Computed values

We ran r²SCAN on the (100) surface of L10 manganese aluminum and found that its vacuum work function is 4.10 eV.

When V2Mo3O14 (P2/c, No. 13) is calculated with r2SCAN+U, the bulk modulus is 63 GPa.

When MoCoB (Pnma) is calculated with r²SCAN, the spin polarization P of the electric current (P < 0 for minority spin) is 0.00 %, the minimum plasma frequency over all directions is 1.69 eV, the ħω_p (largest principal component) is 2.27 eV, the ρλ is 35.6 10⁻¹⁶ Ω m², the (ρλ)_min (best transport axis) is 26.3 10⁻¹⁶ Ω m² and the ρλ along the worst axis is 44.2 10⁻¹⁶ Ω m².

We ran Boltzmann equation in r2SCAN on Ba3Ru2O10 (P-1, No. 2) and found that its off-diagonal share of κ_lat at room temperature with the r2SCAN meta-GGA is 17 % and its mean relative phonon linewidth at room temperature (r2SCAN) is 3.3 %.

We ran r²SCAN on Mg2ZrN2 (P-3m1, No. 164) and found that its London magnetic penetration depth of the defect-free crystal (r2SCAN plus any SOC correction) is 57 nm, its ξ_clean (r²SCAN, incl. spin-orbit coupling correction, if any) is 4945 nm, its electron–phonon coupling constant times mean square phonon energy (r2SCAN, including any spin–orbit correction) is 693 meV² and its logarithmic average phonon frequency ω_log is 37.8 meV.

When KMnFeO4 (P21/m, No. 11) is calculated with r2SCAN+U, the modulus of rigidity (G) is 40 GPa and the elastic modulus is 104 GPa.

When CaCu6O8 (Fm-3m, No. 225) is calculated with Meep, on r2SCAN, the extinction ratio of the wire grid at 248 nm is 11.2 dB and the WGP transmission T (λ = 248 nm) is 58 %.

When ordered K2.5Na0.5Ni2O4 (Amm2, No. 38) (temperature: 300) is calculated with Boltzmann equation in PET-OMat, on a structure that the potential relaxed and DFT didn't, the mean phonon thermal conductivity κph at room temperature from the Peierls-Boltzmann equation with a learned interatomic potential is 2.34 W/m·K, the κph at room temperature along the most thermally conductive direction, from the BTE using a machine learning potential (MLP) is 3.48 W/m·K, the lowest principal lattice thermal conductivity (LTC) at room temperature from a phonon BTE calculation with a machine learning potential (MLP) is 1.40 W/m·K, the ratio of maximum to minimum directional lattice thermal conductivity at room temperature from the Boltzmann transport equation with a machine learning interatomic potential is 2.48, the average isotopically pure lattice thermal conductivity at room temperature (BTE, machine-learning potential) is 2.36 W/m·K and the MLIP-predicted mean relative line width of the phonon modes at room temperature from the Peierls-Boltzmann equation is 2.83 %.